According to an optimally tuned hybrid (PBE-based), Nd₃NS₃ (space group Pnma) (remark: 4f levels left out) has a theoretical smallest vertical gap minus fundamental gap at the optimally tuned hybrid level of 0.00 eV, a tuned fraction of short-range exact exchange of 13.2 % and a WF spread Ω for the orbital used to tune the hybrid of 2.77 Å².
According to an optimally tuned hybrid (PBE-based, with a spin-orbit correction), LiSr₃CdAsS₃ (space group R3m) has a theoretical smallest vertical gap minus fundamental gap at the optimally tuned hybrid level of 0.19 eV.
At the an optimally tuned hybrid (PBE-based, with a spin-orbit correction) level, AgInSnSe₂S₂ (space group Imma) shows a theoretical smallest vertical gap minus fundamental gap at the optimally tuned hybrid level of 0.01 eV.
At the an optimally tuned hybrid (PBE-based, with a spin-orbit correction) level, InNHF (space group P2₁) shows a theoretical smallest vertical gap minus fundamental gap at the optimally tuned hybrid level of 0.00 eV.
According to an optimally tuned hybrid (PBE-based, with a spin-orbit correction), CdSc2SeS3 (space group R-3m) has a theoretical smallest vertical gap minus fundamental gap at the optimally tuned hybrid level of 0.00 eV.
According to an optimally tuned hybrid (PBE-based, with a spin-orbit correction), PbCu₂SiS₄ (space group P3₁21) has a theoretical smallest vertical gap minus fundamental gap at the optimally tuned hybrid level of 0.25 eV.
At the an optimally tuned hybrid (PBE-based, with a spin-orbit correction) level, CsRaBiTeO₆ (space group P4₂/mmc) shows a theoretical smallest vertical gap minus fundamental gap at the optimally tuned hybrid level of 0.78 eV.
At the an optimally tuned hybrid (PBE-based, with a spin-orbit correction) level, Li₃TaO₄ (space group Pmn2₁) shows a theoretical smallest vertical gap minus fundamental gap at the optimally tuned hybrid level of 0.24 eV.
According to an optimally tuned hybrid (PBE-based), Li2BeO2 (space group P21/c) has a theoretical smallest vertical gap minus fundamental gap at the optimally tuned hybrid level of 0.00 eV, a tuned fraction of short-range exact exchange of 35.5 % and a WF spread Ω for the orbital used to tune the hybrid of 0.87 Å².
According to an optimally tuned hybrid (PBE-based), Be3SiPS2Cl3 (space group I212121) has a theoretical smallest vertical gap minus fundamental gap at the optimally tuned hybrid level of 0.10 eV, a tuned fraction of short-range exact exchange of 28.3 % and a WF spread Ω for the orbital used to tune the hybrid of 2.42 Å².
At the an optimally tuned hybrid (PBE-based, with a spin-orbit correction) level, (H3O)8NiSn3Cl24·32H2O (space group P-1) shows a theoretical smallest vertical gap minus fundamental gap at the optimally tuned hybrid level of 0.00 eV.
At the an optimally tuned hybrid (PBE-based, with a spin-orbit correction) level, Tl3NbO4 (space group Pmn21) shows a theoretical smallest vertical gap minus fundamental gap at the optimally tuned hybrid level of 0.70 eV.
At the an optimally tuned hybrid (PBE-based, with a spin-orbit correction) level, NiAs-type BaO (space group P63/mmc) shows a theoretical smallest vertical gap minus fundamental gap at the optimally tuned hybrid level of 0.00 eV.
According to an optimally tuned hybrid (PBE-based), TmHO (space group Pnma) (remark: 4f levels left out) has a theoretical smallest vertical gap minus fundamental gap at the optimally tuned hybrid level of 0.72 eV, a tuned fraction of short-range exact exchange of 37.9 % and a WF spread Ω for the orbital used to tune the hybrid of 1.59 Å².
At the an optimally tuned hybrid (PBE-based, with a spin-orbit correction) level, HgF₂ (space group P4₂/mnm) shows a theoretical smallest vertical gap minus fundamental gap at the optimally tuned hybrid level of 0.03 eV.
According to an optimally tuned hybrid (PBE-based, with a spin-orbit correction), CaIn₂As₂ (space group R3̄m) has a theoretical smallest vertical gap minus fundamental gap at the optimally tuned hybrid level of 0.00 eV.
According to an optimally tuned hybrid (PBE-based, with a spin-orbit correction), MgSnN₂ (space group P4̄m2) has a theoretical smallest vertical gap minus fundamental gap at the optimally tuned hybrid level of 0.00 eV.
According to an optimally tuned hybrid (PBE-based, with a spin-orbit correction), Ba₄Sb₂O (space group I4mm) has a theoretical smallest vertical gap minus fundamental gap at the optimally tuned hybrid level of 0.00 eV.
According to an optimally tuned hybrid (PBE-based, with a spin-orbit correction), Cs₂ZnTe₂ (space group Ibam) has a theoretical smallest vertical gap minus fundamental gap at the optimally tuned hybrid level of 0.04 eV.
At the an optimally tuned hybrid (PBE-based, with a spin-orbit correction) level, 15R-ZnS shows a theoretical smallest vertical gap minus fundamental gap at the optimally tuned hybrid level of 0.00 eV.
At the an optimally tuned hybrid (PBE-based, with a spin-orbit correction) level, OsSbS (space group Fdd2) shows a theoretical smallest vertical gap minus fundamental gap at the optimally tuned hybrid level of 0.21 eV.
According to an optimally tuned hybrid (PBE-based, with a spin-orbit correction), Zn₃Be₄O₇ (space group P2₁) has a theoretical smallest vertical gap minus fundamental gap at the optimally tuned hybrid level of 0.00 eV.
At the an optimally tuned hybrid (PBE-based, with a spin-orbit correction) level, TlSbO₄ (space group P2₁/c) shows a theoretical smallest vertical gap minus fundamental gap at the optimally tuned hybrid level of 0.10 eV.
At the an optimally tuned hybrid (PBE-based, with a spin-orbit correction) level, B1 SrTe shows a theoretical smallest vertical gap minus fundamental gap at the optimally tuned hybrid level of 0.90 eV.
According to an optimally tuned hybrid (PBE-based, with a spin-orbit correction), SrAu₂O₄ (space group I4₁/a) has a theoretical smallest vertical gap minus fundamental gap at the optimally tuned hybrid level of 0.00 eV.
At the an optimally tuned hybrid (PBE-based, with a spin-orbit correction) level, Zn₉B₂N₈ (space group P2₁3) shows a theoretical smallest vertical gap minus fundamental gap at the optimally tuned hybrid level of 0.00 eV.
According to an optimally tuned hybrid (PBE-based, with a spin-orbit correction), InGeSe₃ (space group P3̄1m) has a theoretical smallest vertical gap minus fundamental gap at the optimally tuned hybrid level of 0.33 eV.
At the an optimally tuned hybrid (PBE-based, with a spin-orbit correction) level, alpha-PbO2-type GeO₂ (space group Pbcn) shows a theoretical smallest vertical gap minus fundamental gap at the optimally tuned hybrid level of 0.00 eV.
According to an optimally tuned hybrid (PBE-based, with a spin-orbit correction), K₂Mo₃O₁₀ (space group C2/c) has a theoretical smallest vertical gap minus fundamental gap at the optimally tuned hybrid level of 0.00 eV.
According to an optimally tuned hybrid (PBE-based, with a spin-orbit correction), ordered Ga₀.₅Al₀.₅Sb (space group I4̄2d) has a theoretical smallest vertical gap minus fundamental gap at the optimally tuned hybrid level of 0.14 eV.
At the an optimally tuned hybrid (PBE-based, with a spin-orbit correction) level, LiZn₂BS₄ (space group Pmc2₁) shows a theoretical smallest vertical gap minus fundamental gap at the optimally tuned hybrid level of 0.00 eV.
According to an optimally tuned hybrid (PBE-based, with a spin-orbit correction), K₇AsS₂ (space group Cmcm) has a theoretical smallest vertical gap minus fundamental gap at the optimally tuned hybrid level of 0.03 eV.